Computed values

- BaCdSbF in P4/nmm: r²SCAN with spin-orbit coupling E_inv (r2SCAN, negative for inverted bands) 0.71 eV
- potassium mercury arsenide K₄HgAs₂ in R3̄m: r²SCAN with spin-orbit coupling E_inv (r2SCAN, negative for inverted bands) 1.13 eV
- GeSbTe in P3̄m1: r²SCAN with spin-orbit coupling E_inv (r2SCAN, negative for inverted bands) -0.02 eV
- K-Zn-Pb compound K₂ZnPb in Cmcm: r²SCAN with spin-orbit coupling E_inv (r2SCAN, negative for inverted bands) 0.76 eV
- BiPoI in R3̄m: r²SCAN with spin-orbit coupling E_inv (r2SCAN, negative for inverted bands) -0.21 eV
- BaPb2Bi2Sb2 in R-3m: r²SCAN with spin-orbit coupling E_inv (r2SCAN, negative for inverted bands) -1.01 eV
- barium indium antimonide BaIn₂Sb₂ in P6̄m2: r²SCAN with spin-orbit coupling E_inv (r2SCAN, negative for inverted bands) -0.24 eV
- Na-Cd-Sn compound Na₂CdSn in P6₃/mmc: r²SCAN with spin-orbit coupling E_inv (r2SCAN, negative for inverted bands) -0.09 eV
- strontium tin arsenide SrSn₂As₂ in P3̄m1: r²SCAN with spin-orbit coupling E_inv (r2SCAN, negative for inverted bands) 0.18 eV
- palladium thallium selenide Pd₃Tl₂Se₂ in R3̄m: r²SCAN with spin-orbit coupling E_inv (r2SCAN, negative for inverted bands) -0.37 eV
- thorium ditelluride (ThTe₂) in P4/nmm: r²SCAN with spin-orbit coupling E_inv (r2SCAN, negative for inverted bands) 0.37 eV
- Sr-Mg-Bi compound SrMgBi₂ in I4/mmm: r²SCAN with spin-orbit coupling E_inv (r2SCAN, negative for inverted bands) 0.47 eV
- Li-Hg-Sn compound Li₂HgSn in F4̄3m: r²SCAN with spin-orbit coupling E_inv (r2SCAN, negative for inverted bands) -1.03 eV
- InGeTe in R-3m: r²SCAN with spin-orbit coupling E_inv (r2SCAN, negative for inverted bands) -0.35 eV
- ordered Na₀.₅Li₁.₅Bi in P6₃/mmc: r²SCAN with spin-orbit coupling E_inv (r2SCAN, negative for inverted bands) -1.57 eV
- SbC₂H₂I₃ in P4/mmm: r²SCAN with spin-orbit coupling E_inv (r2SCAN, negative for inverted bands) -1.09 eV